DFT results

r2SCAN predicts that the coincidence interface of Cu(111) with Ta-terminated WC-type TaN(0001) (matched at 4:3 surface cells, rotated by 30°, TaN strained by -0.6% and -0.6%) (remark: an idealized interface) has a minimum interfacial Cu-N distance of 3.84 Å and a minimum interfacial Cu-Ta distance of 2.54 Å.

r2SCAN predicts that the coincidence interface of Cu(111) with N-terminated TiN(111) (matched at 4:3 surface cells, rotated by 30°, TiN strained by -2.4% and -2.4%) (remark: an idealized interface) has a minimum interfacial Cu-N distance of 1.90 Å and a minimum interfacial Cu-Ti distance of 2.81 Å.